Calculated properties

Crystal & Symmetry & Theory & Long-wavelength index of refraction & ε∞ & Real part of the complex refractive index at 589 nm & Birefringence Δn at long wavelengths & Birefringence (λ = 589 nm) & νd \\
\hline
Li2Mg2TeO6 & C2/m & r2SCAN shifted to the HSE06 gap & 1.73 & 2.99 & 1.75 & 0.052 & 0.054 & 52 \\